Relaxed structures from a DFT study of these cases:
- a 2-atom Zn cluster on hydroxylated α-Al2O3(0001), with 15.3 bridging OH per nm²
- a single Zn adatom on hydroxylated α-Al2O3(0001), with 15.3 bridging OH per nm²
- a 3-atom Zn cluster on hydroxylated α-Al2O3(0001), with 15.3 bridging OH per nm²
- a 4-atom Zn cluster on hydroxylated α-Al2O3(0001), with 15.3 bridging OH per nm²
- a 5-atom Zn cluster on hydroxylated α-Al2O3(0001), with 15.3 bridging OH per nm²
- a 6-atom Zn cluster on hydroxylated α-Al2O3(0001), with 15.3 bridging OH per nm²

They can include metastable forms and reference structures, such as a clean host or a free molecule. Learned potentials proposed many of the starting structures, and made any amorphous part.

A slab (Al49H21O84Zn5), relaxed in rev-vdW-DF2 with the first 35 atoms held:
159
Lattice="12.5758 0 0 -6.2879 10.891 0 0 0 26" pbc="T T F"
Al 0.001 0 2
Al 8.085 1.556 2
Al 3.594 3.112 2
Al -0.897 4.668 2
Al 7.187 6.224 2
Al 2.696 7.78 2
Al -1.796 9.336 2
O 11.002 0.59 2.137
O 1.299 1.069 2.137
O 3.871 1.453 2.137
O 6.511 2.146 2.137
O 9.383 2.625 2.137
O -0.621 3.009 2.137
O 2.019 3.702 2.137
O 4.892 4.181 2.137
O 7.464 4.565 2.137
O -2.472 5.258 2.137
O 0.401 5.737 2.137
O 2.972 6.121 2.137
O 5.612 6.814 2.137
O -4.091 7.293 2.137
O -1.519 7.677 2.137
O 1.121 8.369 2.137
O 3.994 8.848 2.137
O 6.565 9.233 2.137
O -3.37 9.925 2.137
O -0.498 10.404 2.137
O 2.074 10.788 2.137
Al 5.39 1.038 3.002
Al 0.899 2.594 3.002
Al 8.984 4.149 3.002
Al 4.492 5.705 3.002
Al 0.001 7.261 3.002
Al -4.49 8.817 3.002
Al 3.594 10.373 3.002
Al 2.696 0.519 3.301
Al 10.779 2.075 3.3
Al 6.289 3.631 3.301
Al 1.798 5.187 3.301
Al -2.695 6.743 3.3
Al 5.39 8.298 3.301
Al 0.899 9.854 3.301
O 4.274 0.066 4.299
O 6.789 0.556 4.298
O 9.601 0.934 4.3
O -0.219 1.624 4.301
O 2.297 2.113 4.297
O 5.109 2.49 4.298
O 7.867 3.179 4.301
O 10.382 3.669 4.299
O 0.617 4.046 4.299
O 3.375 4.733 4.3
O 5.89 5.224 4.297
O 8.702 5.601 4.3
O -1.117 6.29 4.3
O 1.399 6.78 4.299
O 4.208 7.158 4.298
O 6.968 7.846 4.299
O -3.092 8.336 4.297
O -0.282 8.713 4.299
O 2.477 9.401 4.3
O 4.991 9.893 4.298
O -4.773 10.269 4.297
Al 8.085 1.554 5.178
Al 3.596 3.11 5.18
Al -0.897 4.668 5.174
Al 7.186 6.223 5.178
Al 2.696 7.778 5.181
Al -1.796 9.335 5.18
Al -6.287 10.89 5.174
Al 5.388 1.037 5.642
Al 0.899 2.593 5.639
Al 8.979 4.152 5.642
Al 4.488 5.705 5.641
Al -0.002 7.263 5.64
Al -4.493 8.818 5.64
Al 3.59 10.372 5.642
O 8.36 0.121 6.504
O 11.185 0.482 6.51
O 1.113 0.963 6.505
O 3.867 1.675 6.502
O 6.694 2.036 6.506
O 9.199 2.519 6.502
O -0.626 3.227 6.502
O 2.203 3.593 6.505
O 4.708 4.075 6.506
O 7.46 4.787 6.504
O -2.288 5.15 6.512
O 0.217 5.63 6.506
O 2.969 6.343 6.503
O 5.794 6.702 6.505
O 8.3 7.186 6.5
O -1.523 7.895 6.506
O 1.304 8.256 6.51
O 3.81 8.742 6.505
O 6.56 9.455 6.498
O -3.185 9.814 6.502
O -0.679 10.296 6.505
Al 2.701 0.515 7.438
Al 10.773 2.072 7.432
Al 6.289 3.629 7.442
Al 1.805 5.184 7.438
Al -2.701 6.746 7.438
Al 5.391 8.294 7.438
Al 0.903 9.852 7.441
Al 12.56 0.012 7.766
Al 8.059 1.576 7.776
Al 3.573 3.131 7.777
Al -0.911 4.679 7.764
Al 7.161 6.244 7.774
Al 2.674 7.8 7.779
Al -1.815 9.358 7.777
O 9.607 1.099 8.635
O 5.114 2.641 8.629
O 0.626 4.193 8.626
O 8.709 5.768 8.636
O 4.218 7.309 8.627
O -0.273 8.858 8.623
O -4.764 10.419 8.622
O 6.927 0.444 8.671
H 4.834 0.616 8.72
O -0.4 1.554 8.689
O 2.432 2 8.663
H 0.367 2.176 8.683
O 7.669 3.104 8.688
O -2.059 3.566 8.661
H 8.429 3.73 8.708
O 3.174 4.657 8.69
O 6.027 5.114 8.671
H 3.937 5.278 8.722
O -1.291 6.219 8.691
O 1.532 6.668 8.667
H -0.532 6.853 8.668
O 6.766 7.771 8.686
O -2.967 8.233 8.65
H 7.526 8.396 8.706
O 2.278 9.325 8.692
O 5.131 9.785 8.668
H 3.042 9.944 8.723
O -2.215 10.883 8.687
H 7.313 0.159 9.514
H 2.81 1.718 9.514
H 5.277 2.895 9.548
H -1.695 3.273 9.515
H 0.8 4.447 9.545
H 6.415 4.837 9.517
H 1.911 6.389 9.516
H 4.387 7.562 9.545
H -2.665 8.014 9.548
H -0.112 9.097 9.547
H 5.513 9.498 9.515
H -4.592 10.652 9.547
H 9.73 1.373 9.557
H 8.814 6.068 9.554
Zn -1.447 6.274 11.219
Zn 11.967 0.969 11.258
Zn 9.037 4.341 11.837
Zn 1.717 2.478 11.928
Zn -0.794 3.698 11.901

A slab (Al49H21O84Zn5), relaxed in PBEsol with the first 35 atoms held:
159
Lattice="12.5758 0 0 -6.2879 10.891 0 0 0 26" pbc="T T F"
Al 0.001 0 2
Al 8.085 1.556 2
Al 3.594 3.112 2
Al -0.897 4.668 2
Al 7.187 6.224 2
Al 2.696 7.78 2
Al -1.796 9.336 2
O 11.002 0.59 2.137
O 1.299 1.069 2.137
O 3.871 1.453 2.137
O 6.511 2.146 2.137
O 9.383 2.625 2.137
O -0.621 3.009 2.137
O 2.019 3.702 2.137
O 4.892 4.181 2.137
O 7.464 4.565 2.137
O -2.472 5.258 2.137
O 0.401 5.737 2.137
O 2.972 6.121 2.137
O 5.612 6.814 2.137
O -4.091 7.293 2.137
O -1.519 7.677 2.137
O 1.121 8.369 2.137
O 3.994 8.848 2.137
O 6.565 9.233 2.137
O -3.37 9.925 2.137
O -0.498 10.404 2.137
O 2.074 10.788 2.137
Al 5.39 1.038 3.002
Al 0.899 2.594 3.002
Al 8.984 4.149 3.002
Al 4.492 5.705 3.002
Al 0.001 7.261 3.002
Al -4.49 8.817 3.002
Al 3.594 10.373 3.002
Al 2.695 0.518 3.293
Al 10.78 2.074 3.293
Al 6.29 3.631 3.293
Al 1.797 5.188 3.291
Al -2.695 6.743 3.292
Al 5.39 8.299 3.294
Al 0.899 9.854 3.293
O 4.275 0.068 4.29
O 6.788 0.557 4.288
O 9.601 0.933 4.288
O -0.216 1.624 4.29
O 2.296 2.115 4.288
O 5.111 2.489 4.288
O 7.868 3.179 4.291
O 10.38 3.67 4.287
O 0.62 4.044 4.288
O 3.377 4.735 4.29
O 5.889 5.223 4.289
O 8.702 5.6 4.289
O -1.117 6.291 4.288
O 1.398 6.78 4.288
O 4.209 7.154 4.29
O 6.968 7.847 4.29
O -3.094 8.336 4.288
O -0.283 8.711 4.289
O 2.478 9.402 4.29
O 4.991 9.892 4.288
O -4.773 10.268 4.288
Al 8.088 1.553 5.167
Al 3.597 3.11 5.155
Al -0.897 4.667 5.155
Al 7.187 6.223 5.165
Al 2.695 7.779 5.167
Al -1.798 9.336 5.166
Al -6.287 10.89 5.167
Al 5.391 1.035 5.625
Al 0.899 2.592 5.626
Al 8.979 4.149 5.626
Al 4.49 5.705 5.622
Al -0.005 7.266 5.62
Al -4.495 8.819 5.625
Al 3.591 10.37 5.626
O 8.361 0.121 6.482
O 11.186 0.476 6.486
O 1.115 0.964 6.486
O 3.865 1.674 6.475
O 6.698 2.033 6.486
O 9.2 2.52 6.486
O -0.627 3.23 6.473
O 2.212 3.597 6.493
O 4.708 4.073 6.489
O 7.462 4.79 6.484
O -2.289 5.147 6.494
O 0.207 5.629 6.472
O 2.968 6.336 6.489
O 5.796 6.699 6.487
O 8.296 7.185 6.48
O -1.524 7.897 6.485
O 1.307 8.257 6.483
O 3.808 8.736 6.486
O 6.563 9.458 6.482
O -3.186 9.814 6.484
O -0.683 10.295 6.484
Al 2.694 0.512 7.42
Al 10.78 2.069 7.412
Al 6.3 3.627 7.417
Al 1.78 5.192 7.399
Al -2.705 6.746 7.41
Al 5.394 8.295 7.414
Al 0.903 9.851 7.413
Al 3.59 3.107 7.727
Al -0.915 4.67 7.732
Al 12.55 0.019 7.754
Al 8.064 1.575 7.754
Al 7.165 6.243 7.753
Al 2.676 7.8 7.757
Al -1.819 9.357 7.753
O 6.932 0.437 8.643
O 9.609 1.089 8.599
O 2.439 2.015 8.635
O 5.125 2.631 8.588
O 0.636 4.201 8.577
O 6.027 5.109 8.639
H 3.997 5.313 8.621
O 8.713 5.76 8.606
O 1.518 6.667 8.603
H -0.518 6.862 8.605
O 4.219 7.294 8.594
O -2.967 8.225 8.621
O -0.275 8.86 8.598
O 5.129 9.772 8.64
O -4.77 10.43 8.604
H 4.83 0.619 8.677
O -0.42 1.552 8.654
H 0.35 2.169 8.669
O 7.667 3.105 8.66
O -2.035 3.558 8.66
H 8.43 3.73 8.687
O 3.235 4.671 8.671
O -1.28 6.225 8.652
O 6.767 7.772 8.656
H 7.532 8.396 8.668
O 2.276 9.325 8.661
H 3.043 9.947 8.68
O -2.22 10.883 8.656
H 7.355 0.129 9.462
H 9.776 1.368 9.51
H 2.794 1.75 9.502
H 5.296 2.843 9.517
H -1.584 3.222 9.454
H 0.747 4.427 9.527
H 6.42 4.811 9.476
H 8.849 6.05 9.526
H 1.714 6.438 9.532
H 4.382 7.543 9.515
H -2.66 7.978 9.514
H -0.121 9.138 9.512
H 5.544 9.467 9.464
H -4.604 10.707 9.516
Zn 2.854 4.479 10.756
Zn -1.521 6.147 11.009
Zn 0.617 5.112 11.984
Zn 1.762 2.928 12.447
Zn 2.758 5.07 13.271

A slab (Al49H21O84Zn5), relaxed in rev-vdW-DF2 with the first 35 atoms held:
159
Lattice="12.5758 0 0 -6.2879 10.891 0 0 0 26" pbc="T T F"
Al 0.001 0 2
Al 8.085 1.556 2
Al 3.594 3.112 2
Al -0.897 4.668 2
Al 7.187 6.224 2
Al 2.696 7.78 2
Al -1.796 9.336 2
O 11.002 0.59 2.137
O 1.299 1.069 2.137
O 3.871 1.453 2.137
O 6.511 2.146 2.137
O 9.383 2.625 2.137
O -0.621 3.009 2.137
O 2.019 3.702 2.137
O 4.892 4.181 2.137
O 7.464 4.565 2.137
O -2.472 5.258 2.137
O 0.401 5.737 2.137
O 2.972 6.121 2.137
O 5.612 6.814 2.137
O -4.091 7.293 2.137
O -1.519 7.677 2.137
O 1.121 8.369 2.137
O 3.994 8.848 2.137
O 6.565 9.233 2.137
O -3.37 9.925 2.137
O -0.498 10.404 2.137
O 2.074 10.788 2.137
Al 5.39 1.038 3.002
Al 0.899 2.594 3.002
Al 8.984 4.149 3.002
Al 4.492 5.705 3.002
Al 0.001 7.261 3.002
Al -4.49 8.817 3.002
Al 3.594 10.373 3.002
Al 2.695 0.518 3.3
Al 10.78 2.074 3.301
Al 6.29 3.631 3.3
Al 1.797 5.187 3.299
Al -2.695 6.743 3.3
Al 5.39 8.299 3.302
Al 0.899 9.854 3.301
O 4.274 0.067 4.3
O 6.789 0.556 4.298
O 9.6 0.934 4.299
O -0.217 1.622 4.3
O 2.298 2.114 4.298
O 5.109 2.491 4.298
O 7.867 3.178 4.301
O 10.382 3.669 4.297
O 0.618 4.046 4.299
O 3.376 4.734 4.301
O 5.89 5.224 4.298
O 8.701 5.601 4.298
O -1.118 6.291 4.299
O 1.399 6.78 4.298
O 4.209 7.156 4.301
O 6.967 7.846 4.3
O -3.092 8.336 4.297
O -0.283 8.713 4.299
O 2.477 9.401 4.3
O 4.992 9.892 4.299
O -4.773 10.27 4.298
Al 8.088 1.554 5.181
Al 3.596 3.111 5.171
Al -0.897 4.667 5.173
Al 7.188 6.223 5.179
Al 2.695 7.779 5.181
Al -1.798 9.335 5.18
Al -6.287 10.89 5.181
Al 5.391 1.035 5.641
Al 0.898 2.593 5.642
Al 8.98 4.149 5.642
Al 4.491 5.706 5.639
Al -0.005 7.266 5.638
Al -4.495 8.819 5.641
Al 3.591 10.372 5.643
O 8.361 0.119 6.505
O 11.185 0.479 6.508
O 1.115 0.965 6.508
O 3.867 1.674 6.499
O 6.697 2.034 6.506
O 9.2 2.52 6.508
O -0.625 3.231 6.5
O 2.208 3.596 6.512
O 4.709 4.074 6.509
O 7.462 4.788 6.504
O -2.291 5.147 6.511
O 0.211 5.63 6.496
O 2.969 6.336 6.511
O 5.795 6.701 6.507
O 8.298 7.185 6.501
O -1.523 7.898 6.506
O 1.306 8.26 6.503
O 3.809 8.739 6.508
O 6.563 9.456 6.505
O -3.187 9.817 6.503
O -0.682 10.298 6.507
Al 2.695 0.513 7.444
Al 10.781 2.072 7.439
Al 6.3 3.627 7.439
Al 1.784 5.19 7.427
Al -2.701 6.744 7.438
Al 5.395 8.296 7.44
Al 0.902 9.852 7.441
Al 12.552 0.021 7.781
Al 8.065 1.575 7.78
Al 3.587 3.112 7.756
Al -0.919 4.679 7.765
Al 7.165 6.244 7.776
Al 2.676 7.802 7.78
Al -1.819 9.356 7.778
O 9.609 1.089 8.63
O 5.125 2.634 8.617
O 0.634 4.206 8.615
H 3.989 5.305 8.646
O 8.709 5.758 8.631
O 1.518 6.672 8.637
O 4.218 7.301 8.627
O -2.973 8.231 8.647
O -0.277 8.865 8.631
O -4.768 10.432 8.634
O 6.927 0.444 8.672
H 4.83 0.614 8.718
O -0.417 1.55 8.688
O 2.436 2.018 8.665
H 0.348 2.169 8.715
O 7.668 3.103 8.691
O -2.046 3.561 8.682
H 8.428 3.727 8.727
O 3.227 4.671 8.694
O 6.023 5.114 8.667
O -1.297 6.219 8.683
H -0.539 6.853 8.67
O 6.769 7.771 8.686
H 7.533 8.392 8.709
O 2.277 9.323 8.694
O 5.126 9.778 8.669
H 3.04 9.944 8.724
O -2.218 10.882 8.687
H 7.317 0.162 9.515
H 9.775 1.351 9.546
H 2.779 1.752 9.534
H 5.307 2.834 9.546
H -1.634 3.257 9.508
H 6.395 4.839 9.52
H 4.381 7.544 9.549
H -2.686 8 9.547
H -0.126 9.132 9.549
H 5.511 9.499 9.515
H 0.744 4.441 9.555
H 8.847 6.026 9.555
H 1.745 6.463 9.559
H -4.603 10.688 9.552
Zn 2.97 4.492 10.924
Zn -1.69 6.247 11.327
Zn 0.616 5.032 12.116
Zn 1.768 2.711 12.486
Zn 2.738 4.886 13.616

A slab (Al49H21O84Zn6), relaxed in r2SCAN+rVV10 with the first 35 atoms held:
160
Lattice="12.5758 0 0 -6.2879 10.891 0 0 0 26" pbc="T T F"
Al 0.001 0 2
Al 8.085 1.556 2
Al 3.594 3.112 2
Al -0.897 4.668 2
Al 7.187 6.224 2
Al 2.696 7.78 2
Al -1.796 9.336 2
O 11.002 0.59 2.137
O 1.299 1.069 2.137
O 3.871 1.453 2.137
O 6.511 2.146 2.137
O 9.383 2.625 2.137
O -0.621 3.009 2.137
O 2.019 3.702 2.137
O 4.892 4.181 2.137
O 7.464 4.565 2.137
O -2.472 5.258 2.137
O 0.401 5.737 2.137
O 2.972 6.121 2.137
O 5.612 6.814 2.137
O -4.091 7.293 2.137
O -1.519 7.677 2.137
O 1.121 8.369 2.137
O 3.994 8.848 2.137
O 6.565 9.233 2.137
O -3.37 9.925 2.137
O -0.498 10.404 2.137
O 2.074 10.788 2.137
Al 5.39 1.038 3.002
Al 0.899 2.594 3.002
Al 8.984 4.149 3.002
Al 4.492 5.705 3.002
Al 0.001 7.261 3.002
Al -4.49 8.817 3.002
Al 3.594 10.373 3.002
Al 2.695 0.521 3.282
Al 10.78 2.075 3.282
Al 6.289 3.63 3.283
Al 1.798 5.187 3.282
Al -2.693 6.742 3.281
Al 5.389 8.299 3.282
Al 0.9 9.854 3.281
O 4.274 0.066 4.282
O 6.787 0.558 4.279
O 9.597 0.932 4.278
O -0.216 1.622 4.279
O 2.299 2.115 4.279
O 5.104 2.488 4.281
O 7.869 3.176 4.28
O 10.381 3.671 4.277
O 0.616 4.045 4.279
O 3.378 4.733 4.282
O 5.888 5.228 4.279
O 8.7 5.602 4.279
O -1.113 6.289 4.28
O 1.4 6.781 4.279
O 4.21 7.155 4.282
O 6.97 7.845 4.282
O -3.093 8.34 4.281
O -0.283 8.711 4.278
O 2.48 9.4 4.28
O 4.993 9.894 4.278
O -4.775 10.266 4.283
Al -0.896 4.666 5.15
Al 7.187 6.221 5.146
Al -1.793 9.335 5.145
Al 12.574 0.001 5.151
Al 8.086 1.554 5.154
Al 3.593 3.112 5.157
Al 2.697 7.778 5.153
Al 5.388 1.039 5.611
Al 0.896 2.596 5.613
Al 8.982 4.146 5.612
Al 4.489 5.706 5.618
Al 0.004 7.258 5.61
Al -4.495 8.821 5.612
Al 3.59 10.374 5.613
O 8.358 0.12 6.463
O 11.186 0.478 6.463
O 1.11 0.961 6.458
O 3.869 1.67 6.474
O 6.694 2.032 6.467
O 9.197 2.518 6.466
O -0.625 3.231 6.462
O 2.206 3.591 6.468
O 4.708 4.074 6.471
O 7.454 4.785 6.45
O -2.28 5.147 6.461
O 0.215 5.631 6.471
O 2.972 6.344 6.469
O 5.798 6.706 6.482
O 8.295 7.189 6.467
O -1.524 7.893 6.459
O 1.308 8.257 6.46
O 3.808 8.743 6.465
O 6.563 9.448 6.472
O -3.183 9.816 6.48
O -0.686 10.296 6.466
Al 2.683 0.525 7.388
Al 10.778 2.071 7.397
Al 6.291 3.624 7.397
Al 1.802 5.184 7.404
Al -2.696 6.737 7.377
Al 5.379 8.302 7.397
Al 0.907 9.85 7.393
Al 12.553 0.022 7.722
Al 8.062 1.57 7.728
Al 3.575 3.135 7.733
Al -0.914 4.676 7.718
Al 7.174 6.221 7.709
Al 2.673 7.797 7.726
Al -1.802 9.338 7.707
O 8.726 5.761 8.518
O -0.268 8.866 8.546
O 6.921 0.442 8.595
H 4.873 0.618 8.583
O 9.603 1.1 8.57
O -0.426 1.542 8.621
O 2.435 2.001 8.589
O 5.115 2.654 8.573
O 7.661 3.093 8.622
O -2.052 3.565 8.604
O 0.619 4.213 8.573
O 3.168 4.652 8.633
O 6.051 5.116 8.617
O -1.303 6.221 8.632
O 1.536 6.672 8.6
H -0.541 6.833 8.614
O 4.218 7.334 8.585
O 6.806 7.765 8.644
O -2.948 8.235 8.601
H 7.553 8.396 8.604
O 2.272 9.32 8.621
O 5.144 9.779 8.601
O -4.76 10.446 8.563
O -2.171 10.887 8.641
H 0.321 2.164 8.654
H 8.421 3.698 8.65
H 3.915 5.272 8.683
H 3.019 9.943 8.657
H -2.602 7.918 9.443
H 7.228 0.174 9.466
H 9.767 1.331 9.485
H 2.675 1.794 9.498
H 5.282 2.877 9.489
H -1.712 3.312 9.468
H 0.772 4.433 9.494
H 6.415 4.85 9.467
H 8.892 5.783 9.47
H 1.846 6.428 9.476
H 4.317 7.613 9.5
H -0.094 9.018 9.48
H 5.44 9.582 9.497
H -4.671 10.695 9.492
Zn 6.651 7.536 10.906
Zn -2.261 10.697 10.857
Zn -1.333 5.981 11.145
Zn -4.237 9.312 11.562
Zn -3.731 6.589 11.655
Zn -1.5 8.457 11.664

A slab (Al49H21O84Zn6), relaxed in r2SCAN+rVV10 with the first 35 atoms held:
160
Lattice="12.5758 0 0 -6.2879 10.891 0 0 0 26" pbc="T T F"
Al 0.001 0 2
Al 8.085 1.556 2
Al 3.594 3.112 2
Al -0.897 4.668 2
Al 7.187 6.224 2
Al 2.696 7.78 2
Al -1.796 9.336 2
O 11.002 0.59 2.137
O 1.299 1.069 2.137
O 3.871 1.453 2.137
O 6.511 2.146 2.137
O 9.383 2.625 2.137
O -0.621 3.009 2.137
O 2.019 3.702 2.137
O 4.892 4.181 2.137
O 7.464 4.565 2.137
O -2.472 5.258 2.137
O 0.401 5.737 2.137
O 2.972 6.121 2.137
O 5.612 6.814 2.137
O -4.091 7.293 2.137
O -1.519 7.677 2.137
O 1.121 8.369 2.137
O 3.994 8.848 2.137
O 6.565 9.233 2.137
O -3.37 9.925 2.137
O -0.498 10.404 2.137
O 2.074 10.788 2.137
Al 5.39 1.038 3.002
Al 0.899 2.594 3.002
Al 8.984 4.149 3.002
Al 4.492 5.705 3.002
Al 0.001 7.261 3.002
Al -4.49 8.817 3.002
Al 3.594 10.373 3.002
Al 2.695 0.52 3.282
Al 10.779 2.075 3.281
Al 6.289 3.631 3.283
Al 1.798 5.187 3.282
Al -2.693 6.742 3.281
Al 5.39 8.299 3.282
Al 0.9 9.854 3.281
O 4.273 0.065 4.283
O 6.786 0.558 4.279
O 9.596 0.932 4.277
O -0.216 1.622 4.277
O 2.298 2.114 4.278
O 5.104 2.488 4.28
O 7.868 3.177 4.281
O 10.381 3.67 4.277
O 0.615 4.044 4.277
O 3.379 4.734 4.281
O 5.89 5.229 4.281
O 8.7 5.602 4.279
O -1.114 6.289 4.28
O 1.4 6.782 4.277
O 4.211 7.155 4.282
O 6.97 7.845 4.284
O -3.094 8.34 4.282
O -0.283 8.712 4.278
O 2.48 9.401 4.279
O 4.993 9.893 4.277
O -4.774 10.266 4.282
Al -0.001 0.002 5.146
Al 7.189 6.222 5.147
Al -1.792 9.334 5.146
Al 8.085 1.554 5.154
Al 3.593 3.113 5.152
Al -0.896 4.665 5.151
Al 2.696 7.778 5.15
Al 5.388 1.04 5.612
Al 0.896 2.598 5.612
Al 8.982 4.145 5.612
Al 4.49 5.707 5.618
Al 0.002 7.257 5.612
Al -4.494 8.819 5.613
Al 3.588 10.374 5.611
O 8.356 0.12 6.46
O 11.186 0.481 6.455
O 1.111 0.961 6.456
O 3.868 1.669 6.47
O 6.694 2.034 6.467
O 9.196 2.517 6.464
O -0.625 3.23 6.46
O 2.208 3.593 6.46
O 4.71 4.074 6.468
O 7.459 4.787 6.459
O -2.286 5.143 6.46
O 0.217 5.627 6.463
O 2.972 6.344 6.466
O 5.8 6.706 6.484
O 8.299 7.189 6.471
O -1.526 7.899 6.452
O 1.307 8.259 6.458
O 3.806 8.741 6.46
O 6.564 9.448 6.473
O -3.188 9.816 6.486
O -0.69 10.299 6.47
Al 2.684 0.526 7.386
Al 10.777 2.073 7.393
Al 6.291 3.624 7.397
Al 1.799 5.183 7.397
Al -2.687 6.731 7.381
Al 5.375 8.302 7.392
Al 0.905 9.852 7.392
Al 12.546 0.021 7.711
Al 8.062 1.572 7.729
Al 3.576 3.136 7.724
Al -0.917 4.681 7.724
Al 7.181 6.223 7.711
Al 2.669 7.797 7.72
Al -1.802 9.337 7.709
O -0.265 8.872 8.549
O 6.923 0.445 8.598
H 4.846 0.604 8.646
O 9.603 1.097 8.566
O -0.423 1.538 8.618
O 2.436 2.003 8.576
H 0.32 2.164 8.646
O 5.112 2.656 8.571
O 7.661 3.096 8.623
O -2.05 3.556 8.602
O 0.621 4.208 8.566
O 3.167 4.65 8.628
O 6.052 5.12 8.621
O 8.718 5.77 8.558
O -1.315 6.211 8.61
O 1.542 6.669 8.601
H -0.552 6.814 8.642
O 4.214 7.338 8.585
O 6.803 7.771 8.641
O -2.925 8.223 8.619
H 7.551 8.402 8.614
O 2.273 9.32 8.617
O 5.13 9.784 8.583
H 3.02 9.943 8.645
O -4.773 10.445 8.576
H 8.42 3.705 8.655
H 3.914 5.269 8.678
O -2.196 10.868 8.659
H -2.501 7.863 9.41
H 7.24 0.175 9.464
H 9.775 1.319 9.481
H 2.694 1.834 9.492
H 5.263 2.876 9.491
H -1.699 3.295 9.456
H 0.791 4.424 9.484
H 6.428 4.823 9.455
H 8.886 5.957 9.487
H 1.88 6.413 9.462
H 4.298 7.634 9.496
H -0.083 9.043 9.477
H 5.377 9.606 9.499
H -4.718 10.801 9.47
Zn 6.56 7.47 10.844
Zn -2.546 10.559 10.879
Zn -3.659 7.86 11.61
Zn -5.506 9.818 11.67
Zn 1.884 1.19 11.807
Zn -1.244 8.554 11.771

A slab (Al49H21O84Zn6), relaxed in r2SCAN+rVV10 with the first 35 atoms held:
160
Lattice="12.5758 0 0 -6.2879 10.891 0 0 0 26" pbc="T T F"
Al 0.001 0 2
Al 8.085 1.556 2
Al 3.594 3.112 2
Al -0.897 4.668 2
Al 7.187 6.224 2
Al 2.696 7.78 2
Al -1.796 9.336 2
O 11.002 0.59 2.137
O 1.299 1.069 2.137
O 3.871 1.453 2.137
O 6.511 2.146 2.137
O 9.383 2.625 2.137
O -0.621 3.009 2.137
O 2.019 3.702 2.137
O 4.892 4.181 2.137
O 7.464 4.565 2.137
O -2.472 5.258 2.137
O 0.401 5.737 2.137
O 2.972 6.121 2.137
O 5.612 6.814 2.137
O -4.091 7.293 2.137
O -1.519 7.677 2.137
O 1.121 8.369 2.137
O 3.994 8.848 2.137
O 6.565 9.233 2.137
O -3.37 9.925 2.137
O -0.498 10.404 2.137
O 2.074 10.788 2.137
Al 5.39 1.038 3.002
Al 0.899 2.594 3.002
Al 8.984 4.149 3.002
Al 4.492 5.705 3.002
Al 0.001 7.261 3.002
Al -4.49 8.817 3.002
Al 3.594 10.373 3.002
Al 2.695 0.52 3.282
Al 10.779 2.074 3.282
Al 6.289 3.631 3.283
Al 1.798 5.187 3.282
Al -2.695 6.742 3.281
Al 5.39 8.298 3.282
Al 0.9 9.854 3.282
O 4.274 0.067 4.282
O 6.787 0.558 4.28
O 9.598 0.932 4.278
O -0.216 1.623 4.28
O 2.297 2.114 4.28
O 5.105 2.486 4.281
O 7.868 3.178 4.281
O 10.381 3.672 4.28
O 0.615 4.045 4.28
O 3.378 4.733 4.281
O 5.889 5.226 4.277
O 8.701 5.601 4.28
O -1.114 6.289 4.282
O 1.398 6.781 4.279
O 4.208 7.155 4.278
O 6.97 7.847 4.279
O -3.092 8.341 4.28
O -0.283 8.711 4.279
O 2.479 9.4 4.28
O 4.992 9.894 4.278
O -4.773 10.268 4.282
Al -0.897 4.666 5.148
Al 7.185 6.223 5.146
Al -1.794 9.335 5.142
Al 12.575 -0.001 5.15
Al 8.086 1.555 5.153
Al 3.594 3.111 5.154
Al 2.699 7.777 5.152
Al 5.389 1.041 5.612
Al 0.896 2.594 5.613
Al 8.978 4.149 5.615
Al 4.489 5.703 5.615
Al 0.004 7.258 5.609
Al -4.496 8.822 5.612
Al 3.591 10.372 5.613
O 8.359 0.122 6.459
O 11.185 0.478 6.465
O 1.11 0.961 6.461
O 3.867 1.667 6.474
O 6.695 2.034 6.466
O 9.198 2.519 6.465
O -0.627 3.231 6.46
O 2.206 3.59 6.464
O 4.707 4.07 6.467
O 7.458 4.79 6.458
O -2.285 5.149 6.473
O 0.21 5.63 6.473
O 2.968 6.342 6.461
O 5.797 6.703 6.462
O 8.297 7.191 6.455
O -1.522 7.892 6.461
O 1.309 8.256 6.46
O 3.809 8.74 6.463
O 6.561 9.457 6.462
O -3.182 9.818 6.479
O -0.686 10.296 6.466
Al 2.681 0.523 7.389
Al 10.776 2.069 7.394
Al 6.292 3.628 7.399
Al 1.803 5.182 7.395
Al -2.708 6.742 7.371
Al 5.389 8.296 7.394
Al 0.912 9.852 7.383
Al 12.548 0.018 7.721
Al 8.061 1.574 7.728
Al 3.576 3.133 7.728
Al -0.912 4.669 7.715
Al 7.156 6.24 7.714
Al 2.677 7.798 7.725
Al -1.798 9.341 7.702
O 8.71 5.777 8.543
O -0.263 8.864 8.547
O 6.925 0.438 8.596
H 4.858 0.617 8.615
O 9.602 1.101 8.569
O -0.426 1.541 8.62
O 2.437 2.001 8.59
H 0.323 2.161 8.647
O 5.112 2.648 8.573
O 7.656 3.091 8.627
O -2.045 3.562 8.612
O 0.623 4.214 8.572
O 3.171 4.651 8.625
O 6.038 5.111 8.605
O -1.303 6.21 8.646
O 1.545 6.667 8.603
H -0.541 6.823 8.628
O 4.217 7.321 8.566
O 6.766 7.763 8.618
O -2.931 8.23 8.599
H 7.511 8.387 8.643
O 2.271 9.32 8.617
O 5.14 9.777 8.606
O -4.767 10.443 8.572
O -2.181 10.878 8.648
H 8.407 3.705 8.681
H 3.922 5.268 8.661
H 3.022 9.936 8.661
H 1.913 6.389 9.449
H -2.563 7.937 9.444
H 7.25 0.173 9.46
H 9.761 1.337 9.483
H 2.691 1.802 9.494
H 5.284 2.885 9.485
H -1.681 3.278 9.456
H 0.777 4.447 9.491
H 6.39 4.871 9.468
H 8.8 6.013 9.473
H 4.381 7.539 9.484
H -0.054 9.091 9.461
H 5.497 9.509 9.457
H -4.676 10.69 9.498
Zn -2.427 10.563 10.852
Zn -1.699 5.944 10.978
Zn -3.938 8.526 11.554
Zn -1.127 8.584 11.589
Zn 0.606 6.75 11.691
Zn 8.442 5.946 11.826
